| crystal | case | functional | remark | product-state bond length of the newly formed Hf–O bond [Å] |
|---|---|---|---|---|
| OH-covered a-SiO₂ with 4.1 OH nm⁻² | reaction O-H* + O-Hf(MeCp)2(OMe)* → (O)2Hf(MeCp)2* + MeOH (later ligand exchange; following O-H* + Hf(MeCp)2Me(OMe) → O-Hf(MeCp)2(OMe)* + CH4; the grafted Hf is bonded to one O of the surface), surface cell area 1.45 nm² | r2SCAN+rVV10 | one patch of a glass that a learned potential made | 2.08 |